Calculated properties

Pd2BiTe [P-6m2] was studied in r2SCAN+rVV10, where its atomic volume equals 22 A^3/atom.